Calculations on PbZnSSe (No. 156) with PBEsol yield a bulk elastic modulus of 54 GPa.
With HSE12, we obtain for VMo3 (No. 123) a bulk elastic modulus of 279 GPa.
With PBEsol, we obtain for Ta3Cr (No. 123) a bulk elastic modulus of 216 GPa.
Calculations on Au2AgIn (No. 139) with PBEsol yield a bulk elastic modulus of 128 GPa.
With PBEsol, we obtain for Ag2ScGaSSe3 (No. 1) a bulk elastic modulus of 56 GPa.
With PET-OMat-S (machine-learned potential), we obtain for LaCo2In2B (No. 123) a bulk elastic modulus of 100 GPa.
Calculations on InScO3 (No. 161) with PET-MAD-S 1.6 (machine-learned potential) yield a bulk elastic modulus of 176 GPa.
With PBEsol, we obtain for Ba3SnS4O (R3m) a bulk elastic modulus of 40 GPa.
With PBEsol, we obtain for MgHg3ZnTe5 (No. 160) a bulk elastic modulus of 42 GPa.
Calculations on GeSi3O8 (No. 12) with PET-OMAD-S (machine-learned potential) yield a bulk elastic modulus of 269 GPa.
Calculations on Pt5Zn (No. 12) with MACE-MPA-0 (machine-learned potential) yield a bulk elastic modulus of 229 GPa.
Calculations on AlZr2Sn (No. 139) with HSE06 yield a bulk elastic modulus of 109 GPa.
With PBEsol, we obtain for SnGeS4 (Pc) a bulk elastic modulus of 17 GPa.
With vdW-DF-cx, we obtain for CaN2Cl2 (No. 12) a bulk elastic modulus of 10 GPa.
With PET-OMat-S+D3(BJ) (machine-learned potential), we obtain for Li3BaSr2P3 (No. 155) a bulk elastic modulus of 43 GPa.
Calculations on MgGa2HfO6 (No. 146) with PBEsol yield a bulk elastic modulus of 180 GPa.